DFT results

Rb4HCl3 in #65 by r2SCAN meta-GGA -> longest distance from H to its first shell of neighbours 3.183 Å